Simulation summary

Task: estimate the r2SCAN+rVV10 result for Cs2Cd3Te4 in Ibam, no. 72 (temperature: 300).
Answer: κ_L along the highest-κ direction at 300 K (r2SCAN, BTE) 0.58 W m⁻¹ K⁻¹, isotopically pure average lattice thermal conductivity at 300 K (r2SCAN, BTE) 0.53 W m⁻¹ K⁻¹, Γ_4ph/Γ_total of heat-carrying phonons at 300 K (r2SCAN, BTE) 14.7 %, phonon mean free path at which the normalized cumulative κ_L reaches 0.5 (BTE with r2SCAN, T = 300 K) 11.9 nm, κ_ph,a (300 K, r2SCAN BTE) 0.56 W m⁻¹ K⁻¹ and lattice thermal cond. κ_latt ∥ b (T = 300 K, r2SCAN, Boltzmann eq.) 0.58 W m⁻¹ K⁻¹

Q: What does Boltzmann equation in r2SCAN+U give for BaCo2MnO6 in R-3, no. 148 (temperature: 300)?
A: The mean phonon Γ/ω (r2SCAN+U, 300 K) is 0.6 % and the relative contribution of phonon coherences to the lattice thermal conductivity at 300 K (BTE, r2SCAN+U) is 0.94 %.

Task: estimate the ensemble Monte Carlo (on r2SCAN's valleys corrected by HSE06) result for Li5MgZnAs3 in P3m1, no. 156 (bands: hse06, direction: fastest, kelvin: 300, field: 100, length: 50).
Answer: Monte Carlo electron mobility along the field 910 cm2/V·s

Task: estimate the r²SCAN result for GaAl(BO3)2 in R-3, no. 148 (temperature: 300, grain: 20).
Answer: κ_L along the highest-κ direction at 300 K (r2SCAN, BTE) 21.27 W m⁻¹ K⁻¹, isotopically pure average lattice thermal conductivity at 300 K (r2SCAN, BTE) 21.12 W m⁻¹ K⁻¹, Γ_4ph/Γ_total of heat-carrying phonons at 300 K (r2SCAN, BTE) 2.6 %, phonon mean free path at which the normalized cumulative κ_L reaches 0.5 (BTE with r2SCAN, T = 300 K) 53.8 nm, κ_ph,a (300 K, r2SCAN BTE) 21.27 W m⁻¹ K⁻¹ and lattice thermal cond. κ_latt ∥ b (T = 300 K, r2SCAN, Boltzmann eq.) 21.27 W m⁻¹ K⁻¹

Q: What does r²SCAN give for a W5Al3(1 1 0) slab in P4/mmm, no. 123?
A: The electron work function is 4.89 eV.

Task: estimate the r2SCAN+rVV10 result for PdPt2P6 in P21/c, no. 14.
Answer: magnetic moment 0.00 μB/atom

Task: estimate the r2SCAN+rVV10 result for the (10-11) surface of NaSbTe2 in R-3m.
Answer: surface formation energy 0.37 J m-2

Q: What does r²SCAN give for a TaReB(2 1 1) slab in Ima2, no. 46?
A: The surface formation energy is 3.20 J m-2.

Q: What does r2SCAN+U give for CsTlCu2O2 in P-4m2?
A: The ρ is 6.17 g/cm3 and the ΔE vs. competing phases is 35 meV atom⁻¹.

Task: estimate the r²SCAN result for Cs4CaMg2Br4Cl6 in Cmce, no. 64.
Answer: modulus of rigidity 8 GPa and modulus of elasticity 20 GPa

Task: estimate the r2SCANh result for Sc3AlTa4O16 in P-1, no. 2.
Answer: volume 11.4 Å^3/atom

Task: estimate the r²SCAN result for LiBiSe2 in Fd-3m, no. 227.
Answer: magnetic moment 0.00 μB/atom